HfO2 + 3.12 at.% Ca (cation basis), orthorhombic Pbca, antipolar, with 1.56% of O sites empty to balance the dopant charge (on a (001) polar-phase template at -3% epitaxial strain, in its own energetically favored orientation, one Hf31CaO63 quasirandom configuration) was studied in r²SCAN+rVV10, where its effective coordination of Ca atoms equals 6.0, its mean bond length of calcium atoms equals 2.292 Å, its effective coordination of Hf atoms equals 6.7, its mean bond length of hafnium atoms equals 2.123 Å, its effective coordination of O atoms equals 3.4 and its mean bond length of oxygen atoms equals 2.123 Å.